{"compound": "4H-silicon carbide", "system": "Mg on the Si site neighboring Be on the Si site (Mg_Si–Be_Si), most favourable atomic arrangement for each defect charge", "method": "r2SCAN", "remark": "not checked against measurements", "P_min (q = 0), lowest principal value of the elastic dipole tensor Pij (P > 0 for expansion) [eV]": 1.5, "median of the three elastic dipole tensor eigenvalues for the defect with charge 0 (positive when the crystal tends to expand) [eV]": 11.1, "maximum eigenvalue of the elastic dipole tensor Pij for q = 0 (positive = expansive) [eV]": 11.9}